DFT results

* alpha-Al₂O₃ (R3̄c, no. 167), complex formed by a Hf-for-Al substitution and a Ge-for-Al substitution, charge -1, spin 1/2, about C3 symmetry, nucleus: Al with 6 O at 1.86 to 1.99 Å, 3.33 Å from the atom with the most spin: HSE06 (remark: the isotropic part lacks core polarization) ²⁷Al isotropic hyperfine coupling constant -4.02 MHz, ²⁷Al anisotropic hyperfine constant b (A∥ = a + 2b) 0.98 MHz